First-principles data

volume diffusion of scandium in aluminum was studied in DFT (PBEsol) (remark: the same calculation in r2SCAN missed its lab check), where its E$_{m}$(Sc_Al–V_Al) equals 0.95 eV.